Simulation summary

With SevenNet-0 (machine-learned potential), we obtain for rhombohedral Al1 Bi1 O6 Sc1 Ti1 (R3, no. 146) (remark: doubtful: the cell and its end members may not have kept one structure) an energy of mixing from Sc2BiAlO6 and Ti2BiAlO6 in the R3 structure of 10.51 meV/atom.